- tetragonal Ru2NbSn (I4/mmm): DFT (r2SCAN) mean Bader charge (Ru) -0.84 e, mean Bader charge (Nb) 1.29 e, mean Bader charge (Sn) 0.38 e